Simulation summary

TlAu2Sb [Pmc21, #26] by DFT-r2SCAN -> V/N 27.0 A^3/atom
molybdenum(VI) oxide (MoO3) [P-1, #2] by rev-vdW-DF2 -> density ρ 4.31 g/cm³, energy relative to competing phases 20 meV/atom; vs experiment: MoO3 (orthorhombic, Pnma): density 4.71 g/cm³
Ho3Sc2Al4 [P63/mcm] by DFT-r2SCAN -> shear modulus 39 GPa, Young's modulus of elasticity 97 GPa
Ag2Te3 [R-3m, #166] by r2SCAN+rVV10 -> enthalpy of formation 0.01 eV atom⁻¹
MgNa3P [P4/nmm, #129] by DFT-PBEsol -> room-temperature resistivity 14.6 μΩ-cm
ZrN [P-3m1], wavelength: 633, thickness: 10 by DFT-PBEsol -> smallest principal plasma frequency ħω_p 3.52 eV, intermediate principal plasma energy normalized to the largest 0.59, reflectance R at λ = 633 nm 47 %, plasmonic figure of merit −ε′/ε″ at 633 nm 0.18, L* colour parameter 67, CIELAB a* 6
wurtzite GeSi [P63mc], (21-30) surface by DFT-r2SCAN -> surface energy 1.26 J/m^2
Zn6TlNaK2O8 [P1, #1] by DFT-r2SCAN -> enthalpy of formation -1.47 eV atom⁻¹
AlTiGe [Cmmm, #65] by DFT-r2SCAN -> net magnetic moment μ 0.00 μ_B/atom
MoBi2O6 [Aea2, #41] by DFT-HSE06 -> total (electronic + ionic) dielectric constant 36.5
Sn2In2Mg7Cs4Sb12 [P23, #195] by r2SCAN+rVV10 -> net magnetic moment μ 0.00 μ_B/atom
SnAl2ZnSb4 [I-42m, #121], (1 1 2) facet by DFT-r2SCAN (remark: may be polar) -> surface energy 0.70 J/m^2